MS-PBEl predicts that WMo2Cr in #123 (remark: doubtful: it includes the strain energy of another functional's geometry) has an E_f of 0.08 eV per atom.
LAK predicts that PdPtOCl2 in #15 (remark: doubtful: it includes the strain energy of another functional's geometry) has an E_f of -0.72 eV per atom.